Calculated properties

According to PBE, TaSi₃C₄ in No. 156 (uniaxial strain ∥ [0001]: -0.8%) has a volume of 11.5 Å³/atom.